[r2SCAN+rVV10] (111)-oriented silicon in which every top surface atom carries one Cl atom, etch step (*Si)3SiCl + HF(g) → (*Si)3SiF + HCl(g) (HF replacing Cl), 1.15 nm² cell (remark: its k-points omit Γ, so the gap may be too wide): vacuum-aligned lowest unoccupied level of the product slab, free of gaseous products = -4.77 eV